Formula; Symmetry; Method; Electron mass (along b) [m_e]
CsBePuSe3; P21/m; r2SCAN+rVV10; 8.0